| crystal | case | theory | remark | reaction energy for chemisorption from the gas, with reaction at the surface (negative = exothermic) [eV] |
|---|---|---|---|---|
| PCl3 adsorbed on the clean TiN(100) surface | coverage 0.86 per nm², reacted: split into PCl2 (on Ti) and Cl (on Ti), 1 P-Cl bond opened | r2SCAN+rVV10 | this method missed its lab check | -3.44 |
| SOCl2 on θ = 0.25 ML O (hcp hollows, 2×2) on Ru(0001) | coverage 0.99 per nm², reacted: split into SO (on Ru) and 2 × Cl (on Ru), 2 S-Cl bonds opened | r2SCAN+rVV10 | not checked against measurements; other products may be lower | -5.49 |
| CoCp(CO)2 adsorbed on dried amorphous SiO2, with strained, exposed Si and 1.4 free OH per nm² | coverage 0.69 per nm², reacted: its Co on 1 Si, 1 of its C on 1 O, inserted into a surface bond, and in the surface 1 Si-O bond opened | rev-vdW-DF2//r2SCAN+rVV10 | the same calculation in r2SCAN+rVV10 missed its lab check; one small patch, and a learned potential made the glass; the surface is metastable, as it has a lower form; other products may be lower | -1.14 |
| GaMe3 adsorbed on bare GaAs(110) | coverage 0.74 per nm², reacted: split into GaC2H6 (on As) and CH3 (on Ga), 1 Ga-C bond opened | r2SCAN+rVV10 | this method missed its lab check; other products may be lower | -1.41 |
| CO2 adsorbed on amorphous Si3N4 with 4.3 NH2 and 4.3 NH per nm² | coverage 0.86 per nm², reacted: CH2NO2 (with NH2 from the surface, on Si) | r2SCAN+rVV10 | not checked against measurements; one small patch, and a learned potential made the glass; the surface is metastable, as it has a lower form; other products may be lower | -0.78 |
| BF3 on clean Si(100)-p(2×2) with buckled dimers | coverage 0.85 per nm², reacted: split into BF2 (on Si) and F (on Si), 1 B-F bond opened | ωB97M-V//r2SCAN+rVV10 | the same calculation in r2SCAN+rVV10 missed its lab check; other products may be lower | -1.73 |
| O3 adsorbed on the clean InP(110) surface | coverage 0.68 per nm², reacted: split into 3 × O (on In and P), 2 O-O bonds opened | HSE06-D3//r2SCAN+rVV10 | the same calculation in r2SCAN+rVV10 missed its lab check; other products may be lower | -9.73 |
| trimethylindium (TMIn) adsorbed on a bare Mo(110) slab | coverage 0.89 per nm², reacted: split into InCH3 (on Mo) and 2 × CH3 (on Mo), 2 In-C bonds opened | r2SCAN+rVV10 | this method missed its lab check; other products may be lower | -4.39 |